Computed values

bare (110)-oriented tungsten surface, N atom (bonded to 2 H, and to 2 W of the surface) of intact adsorbed NH2, areal coverage of 0.88 per square nanometer / r2SCAN ΔSCF on r2SCAN+rVV10 geometries (remark: not checked against measurements; at best metastable, as a reacted form is lower) / N 1s BE shift from N with 3 bonded H neighbors in NH3 vapor (WF of the adsorbate-free surface added): -2.42 eV / nitrogen 1s chemical shift (initial-state part, relative to nitrogen bonded to 3 H in NH3 vapour, after adding the work function of the surface without adsorbates): 1.92 eV / final-state (FS) term of the N 1s CLS (ref. N bound to 3 H in NH3 gas, adsorbate-free surface WF added): -4.34 eV
aminated (001)-oriented monoclinic HfO2 with surface densities of 3.8 nm⁻² for bridging NH2 and 3.8 nm⁻² for bridging OH, N atom (bonded to 2 H and N; accepting an H bond from N, donating an H bond to O) of intact adsorbed N2H4, areal coverage of 0.95 per square nanometer / HSE06 ΔSCF on r2SCAN+rVV10 geometries (remark: not checked against measurements; the surface is metastable, as it has a lower form) / ΔBE(N 1s) vs. N bonded to 2 H and N in N2H4(g): -0.90 eV
dehydrated amorphous SiO2 with strained, exposed Si sites and 1.4 free OH/nm², N atom (bonded to 2 C and Zr, and to Si of the surface; one of 2 alike) of intact adsorbed Zr(NMe2)4, areal coverage of 0.69 per square nanometer / PBEsol ΔSCF on r2SCAN+rVV10 geometries (remark: not checked against measurements; one small patch, and a learned potential made the glass; the surface is metastable, as it has a lower form) / N 1s core-level shift relative to N bonded to 2 C and Zr in gas-phase Zr(NMe2)4: 2.11 eV
bare Cu2O(111), N atom (bonded to 2 C, and to Cu of the surface) of intact adsorbed pyridine, coverage 0.81 per nm² / r2SCAN ΔSCF on r2SCAN+rVV10 geometries (remark: not checked against measurements; another termination may be more stable; the surface is metastable, as it has a lower form; includes a rearrangement of the slab; less sure, as electrons probably drifted into a level that the hole pulls down) / N 1s chemical shift relative to N bonded to 2 C in gas-phase C5H5N: 0.87 eV / final-state (screening) part of the N 1s shift (relative to N bonded to 2 C in gaseous pyridine): -2.10 eV
bare (111)-oriented iridium surface, N atom (bonded to H and 2 C, and to Ir of the surface) of intact adsorbed HNEtMe, areal coverage of 0.98 per square nanometer / RPBE ΔSCF on r2SCAN+rVV10 geometries (remark: not checked against measurements) / core-level N 1s binding-energy shift (relative to N bonded to H and 2 C in gaseous HNEtMe, after adding the adsorbate-free surface's work function): 0.52 eV
TiN(001)/m-HfO2(010)/TiN(001) stack with 7.5 extra O atoms per nm², N atom (bonded to 4 Ti at 2.02 to 2.17 Å and 1 Al at 2.06 Å; bonded to the added Al; 0.3 Å into the electrode from the electrode's outer plane) at Al on Ti's site (in the electrode's outer plane) in a stack / LAK ΔSCF on r2SCAN geometries (remark: atoms' shifts narrowly missed their lab check; one small model of the interface) / N 1s core-level shift (CLS) referenced to the same atom in the defect-free cell: -0.25 eV
Cl:Si0.5Ge0.5(100)-(2×1) with both atoms of every dimer singly Cl-terminated, N atom (in C8H24HfN4; bonded to 2 C and Hf; one of 3 alike) of reacted Hf(NMe2)4 (turned into C8H24ClHfN4 (with Cl from the slab, on Si)), areal coverage of 0.82 per square nanometer / r2SCAN ΔSCF on r2SCAN+rVV10 geometries (remark: not checked against measurements; one random arrangement of the alloy; other products may be lower) / N 1s BE shift from N attached to 2 C and one Hf in TDMAHf vapor: -0.21 eV / initial-state contribution to the N 1s core-level shift relative to N bonded to 2 C and Hf in gas-phase Hf(NMe2)4: 0.94 eV / N 1s final-state shift referenced to N bonded to 2 C and Hf in gaseous TDMAHf: -1.15 eV
hydroxylated monoclinic ZrO2 (-111) facet with 4.5 μ-OH groups per nm², N atom (bonded to 2 C and Hf, and to Zr of the surface; one of 2 alike) of intact adsorbed Hf(NEtMe)4, areal coverage of 0.75 per square nanometer / PBEsol ΔSCF on r2SCAN+rVV10 geometries (remark: not checked against measurements; at best metastable, as a reacted form is lower; a bond of the surface opens) / EB(N 1s) − EB(N 1s of N bonded to 2 C and one Hf in gaseous TEMAH): -0.61 eV
Si3N4-on-silicon system with (001) substrate orientation, N atom (bonded to 3 Si at 1.73 to 1.74 Å; 2.8 Å from the defect's centre; 3.7 Å into the amorphous Si3N4 from the other interface) at an N vacancy (charge 0; spin moment 1 μB; 4.3 Å into the amorphous Si3N4 from the interface) in a stack / PBEsol ΔSCF on HSE06 geometries (remark: atoms' shifts narrowly missed their lab check; one small model of the interface; the mean of any spin-split line) / N 1s core-level shift (CLS) referenced to the same atom in the defect-free cell: -0.02 eV
wurtzite aluminium nitride (space group P63mc), Al-site Ge complexed with Al-site Sc, charge +1, atom: N with 1 Ge at 1.85 Å, 2 Al at 1.89 to 1.91 Å and 1 Sc at 2.08 Å, 1.8 Å from the defect / PBEsol ΔSCF on r2SCAN geometries (remark: such values missed their lab check) / EB(N 1s) − EB(N 1s, perfect crystal): 0.84 eV
m-HfO2(001) between two TaN(001) contacts, N atom (bonded to 1 Ta at 1.97 Å and 2 Hf at 2.02 to 2.08 Å; 0.2 Å from the defect's centre; 1.9 Å into the monoclinic HfO2(001) from the electrode's outer plane) at an O vacancy (2.0 Å into the monoclinic HfO2(001) from the electrode's outer plane) in a stack / PBEsol ΔSCF on r2SCAN geometries (remark: atoms' shifts narrowly missed their lab check; one small model of the interface; the stack has a lower, rebuilt form; atoms move off their sites) / N 1s core-level shift (CLS) referenced to the same atom in the defect-free cell: -0.57 eV / initial-state N 1s binding energy shift relative to the same atom in the defect-free structure: -0.82 eV / final-state (screening) contribution to the N 1s binding energy shift relative to the same atom in the defect-free structure: 0.25 eV
boron nitride (space group F-43m), B-site C complexed with B-site C, charge 0, atom: N with 3 B at 1.48 to 1.49 Å, 2.3 Å from the defect / HSE06 ΔSCF on r2SCAN geometries (remark: such values missed their lab check) / EB(N 1s) − EB(N 1s, perfect crystal): -2.17 eV